Computed values

ferroelectric t-BaTiO3(001) (P4mm) between (001)-oriented platinum plates with no voltage across them, N = 25 cation planes, BaO-terminated, fcc Pt with the film's in-plane lattice constant, sharp-interface single-domain model, interface the polarization vector points to by r²SCAN+rVV10 (remark: not checked against measurements) -> areal density of contacts between barium in the film and platinum in the electrode 31.8 per nm², length of the shortest contact between barium in the film and platinum in the electrode 3.15 angstrom, mean interfacial bond length between film Ba and electrode Pt 3.98 angstrom